free-standing (100)-oriented film of polar orthorhombic HfO₂ (Pmn21, 3 cation layers thick), Miller indices referred to a 3.4 × 5.1 × 3.8 Å cell, clean surface by HSE06 on r2SCAN+rVV10 geometries (remark: not checked against measurements; it may have no barrier to the lower form; only metastable) => γ_surf (mean of both faces) 1.99 J/m2, relative energy ΔE referenced to monoclinic P21/c bulk 1747.9 meV per cation, magnitude of the vacuum-level step across the film 0.00 eV
a free-standing (011) film of 8 cation layers cut from monoclinic (P21/c) Hf0.5Zr0.5O2, Hf and Zr in alternate planes, with 5 H2O taken up on each face per 38 Å² cell by r2SCAN on r2SCAN+rVV10 geometries (remark: the same calculation in r2SCAN+rVV10 missed its lab check) => γ_surf (mean of both faces, relative to the crystal and free H2O at 0 K) -0.80 J/m2, E_ads per H₂O on the clean slab (negative if exothermic) -1.155 eV
substrate-free ZrO₂ film 6 cation layers thick, cut parallel to the (110) plane of the tetragonal P42/nmc crystal, indices based on a 3.6 × 3.6 × 5.2 Å unit cell, 1×2 supercell, no adsorbates, symmetry imposed by r2SCAN+rVV10 (remark: not checked against measurements; keeps its phase only while its symmetry is held) => γ_surf (mean of both faces) 2.05 J/m2, relative energy ΔE referenced to monoclinic P21/c bulk 625.3 meV per cation, ΔE above the lowest-energy configuration found for the same film 122 meV per cation, magnitude of the vacuum-level step across the film 0.00 eV
freestanding anatase (I41/amd) TiO₂ (001) slab with 6 cation layers, 2×2 cell, with 1 × (O replaced by 2 Cl) on each face per 57 Å² cell by r2SCAN+rVV10 (remark: not checked against measurements) => γ_surf (mean of both faces, relative to the crystal and free HCl and H2O at 0 K) 0.83 J/m2, substitution energy per O replaced with 2 Cl, relative to the clean slab, with HCl as reactant and H₂O as by-product (negative if exothermic) -1.876 eV, magnitude of the vacuum-level step across the film 0.00 eV, ΔIP vs. bare film (bulk VBM reference, mean of both surfaces) 1.33 eV
(310)-oriented CuAl surface (C2/m), outer planes as cut: Cu/Cu/Al/Cu at depths of 0.0/0.3/0.5/0.8 Å, axes: 12.1 × 4.1 × 6.9 Å by optB88-vdW//rev-vdW-DF2 (remark: not checked against measurements) => γ_surf (at mid-range chemical potentials) 1.66 J/m2